[PBEsol + Landauer transport] Sc-rich anti-phase boundary on the (1 0 0) plane with translation vector 1/2[1 -1 1] in ScAl (CsCl structure) (remark: the same calculation in r2SCAN missed its lab check on pure metals' clean boundaries; without spin, though a magnetic state lies lower): ASR (area-specific resistance) = 3.40 fΩ m², average electron reflection coefficient = 56.1 %, conductance per area from the Landauer formula = 0.1650 ×10¹⁵ S/m²
[PBEsol with spin–orbit coupling + Landauer transport] asymmetrical tilt grain boundary Σ3 (11 11 -1)/(115), rotation axis [1-10], in fcc Ir (remark: the same calculation in r2SCAN missed its lab check; may include another fault beside the boundary): ASR (area-specific resistance) = 0.364 fΩ m², 1 − T̄ for electrons incident from the (11 11 -1) grain (T̄ = mean transmission probability) = 40.9 %, 1 − T̄ for electrons incident from the (115) grain (T̄ = mean transmission probability) = 41.6 %, conductance per area from the Landauer formula = 1.133 ×10¹⁵ S/m²
[PBEsol + Landauer transport] (30-31) symmetric tilt grain boundary about the [1-210] axis in hcp Re (remark: the same calculation in r2SCAN missed its lab check; may depend on the cell's size): ASR (area-specific resistance) = 1.03 fΩ m², average electron reflection coefficient = 54.4 %, conductance per area from the Landauer formula = 0.5287 ×10¹⁵ S/m²
[r2SCAN + Landauer transport] the Ti-terminated C49 TiSi2(010) / 3.2 O atoms per nm² / Si2-terminated C49 TiSi2(010) junction, listed from the bottom up, close-packed rows parallel (remark: this method missed its lab check on sharp joins of pure metals; an idealized interface; may not be converged): ASR (area-specific resistance) = 11.6 fΩ m², average electron reflection coefficient = 71.4 %, conductance per area from the Landauer formula = 0.06133 ×10¹⁵ S/m²
[r2SCAN + Landauer transport] C11b MoSi2(110) / about 5 Å of melt-quenched TiN / C11b MoSi2(110) junction, ensemble mean of 3 small samples, stack listed upward from the bottom, close-packed rows parallel (remark: this method missed its lab check on sharp joins of pure metals; a learned potential made the glass; the film has reacted with the leads; sensitive to the cell, as the crystal has few channels): ASR (area-specific resistance) = 19.8 fΩ m²
[r2SCAN + Landauer transport] asymmetric 19.1° tilt grain boundary about [0001], (2 -3 1 0)/(1 -1 0 0) in hcp Ru (remark: this method missed its lab check): ASR (area-specific resistance) = 0.681 fΩ m², 1 − T̄ for electrons incident from the (2 -3 1 0) grain (T̄ = mean transmission probability) = 50.1 %, 1 − T̄ for electrons incident from the (1 -1 0 0) grain (T̄ = mean transmission probability) = 48.6 %, conductance per area from the Landauer formula = 0.7246 ×10¹⁵ S/m²
[PBEsol + Landauer transport] Σ9 (221)[1-10] symmetric tilt grain boundary in L12 Al3Sc (remark: the same calculation in r2SCAN missed its lab check on pure metals' clean boundaries): ASR (area-specific resistance) = 1.72 fΩ m², average electron reflection coefficient = 49.0 %, conductance per area from the Landauer formula = 0.2853 ×10¹⁵ S/m²
[r2SCAN + Landauer transport] the hcp Ru(0001) / 7 atomic planes of Ta-terminated rock-salt TaN(111) / fcc Cu(111) junction, listed from the bottom up, matched at 12:9:13 surface cells, strained by up to 1.4%, each crystal's close-packed rows turned from the last one's by 30° then 14° (remark: this method missed its lab check on sharp joins of pure metals; an idealized interface; a lower structure may exist): ASR (area-specific resistance) = 1.62 fΩ m², mean electron reflectivity seen from the lower Ru = 75.5 %, mean probability of electron backscattering into the upper Cu for incidence from that side = 61.8 %, conductance per area from the Landauer formula = 0.4246 ×10¹⁵ S/m²
[LAK + Landauer transport] asymmetric Σ9 [1-10] (111)//(-1-15) tilt boundary in face-centered cubic rhodium (remark: the same calculation in r2SCAN missed its lab check): ASR (area-specific resistance) = 0.334 fΩ m², 1 − T̄ for electrons incident from the (111) grain (T̄ = mean transmission probability) = 41.7 %, 1 − T̄ for electrons incident from the (-1-15) grain (T̄ = mean transmission probability) = 45.4 %, conductance per area from the Landauer formula = 1.305 ×10¹⁵ S/m²
[LAK + Landauer transport] Σ13 (431)[-111] symmetric tilt grain boundary in CsCl-type RhAl (remark: the same calculation in r2SCAN missed its lab check on pure metals' clean boundaries): ASR (area-specific resistance) = 5.99 fΩ m², average electron reflection coefficient = 70.9 %, conductance per area from the Landauer formula = 0.1185 ×10¹⁵ S/m²
[r2SCAN + Landauer transport] fcc Ir(111) / 7 atomic planes of Ta-terminated WC-type TaN(0001) / fcc Ir(111) junction, written from the bottom layer up, lattice-matched with 16:13:16 surface cells, strains up to 1.8%, close-packed rows misoriented by 14° at the lower interface and 14° at the upper, upper lead a twin of the lower (remark: this method missed its lab check on sharp joins of pure metals; an idealized interface; tunneling, so only an order of magnitude): ASR (area-specific resistance) = 52.6 fΩ m², average electron reflection coefficient = 99.0 %, conductance per area from the Landauer formula = 0.01884 ×10¹⁵ S/m²
[PBEsol with spin–orbit coupling + Landauer transport] the Σ31 (651)[-111] symmetric tilt grain boundary in bcc W (remark: the same calculation in r2SCAN missed its lab check): ASR (area-specific resistance) = 1.17 fΩ m², average electron reflection coefficient = 47.1 %, conductance per area from the Landauer formula = 0.4033 ×10¹⁵ S/m²
[LAK + Landauer transport] (1 0 0)//(0 1 0) asymmetric boundary (90°) in MnP-structured NiSi (remark: the same calculation in r2SCAN missed its lab check on pure metals' clean boundaries; may not be converged): ASR (area-specific resistance) = 2.03 fΩ m², 1 − T̄ for electrons incident from the (1 0 0) grain (T̄ = mean transmission probability) = 56.6 %, 1 − T̄ for electrons incident from the (0 1 0) grain (T̄ = mean transmission probability) = 52.0 %, conductance per area from the Landauer formula = 0.2674 ×10¹⁵ S/m²
[r2SCAN + Landauer transport] fcc Rh(111) / Ir2Si-terminated MnP-type IrSi(101) junction, layers bottom-up, 12:3 surface cells, max. strain 2.4%, close-packed directions parallel (remark: this method missed its lab check on sharp joins of pure metals; an idealized interface; may not be converged; it has moments that may be an artifact; a lower structure may exist): ASR (area-specific resistance) = 5.61 fΩ m², mean electron reflectivity seen from the lower Rh = 94.3 %, mean reflection probability, electrons incident from upper IrSi = 43.2 %, conductance per area from the Landauer formula = 0.1225 ×10¹⁵ S/m²
[r2SCAN + Landauer transport] Σ15 (5-12)[11-2] symmetric tilt grain boundary in fcc Au (remark: this method missed its lab check): ASR (area-specific resistance) = 0.215 fΩ m², average electron reflection coefficient = 16.0 %, conductance per area from the Landauer formula = 0.7436 ×10¹⁵ S/m²
[r2SCAN + Landauer transport] the asymmetric 43.2° grain boundary (5 -8 4)/(-10 -2 1) (Σ35) in fluorite NiSi2 (remark: this method missed its lab check on pure metals' clean boundaries; a form of nearly equal energy has another resistance): ASR (area-specific resistance) = 4.71 fΩ m², 1 − T̄ for electrons incident from the (5 -8 4) grain (T̄ = mean transmission probability) = 72.8 %, 1 − T̄ for electrons incident from the (-10 -2 1) grain (T̄ = mean transmission probability) = 70.7 %, conductance per area from the Landauer formula = 0.1524 ×10¹⁵ S/m²